Calculations on Pt(Zn) in MgZn7Se8 (space group F-43m, #216) (ordered-alloy cell, site 4b, Se coordination number 4, mean interatomic distance to these Se atoms 2.47 Å) with hybrid DFT (HSE06) yield a highest stable charge of 1 e. With DD-RSH-CAM, we obtain for Au(In) in wurtzite indium nitride (remark: this method missed its lab check) a highest stable charge of 2 e and a lowest stable charge of 0.00 e.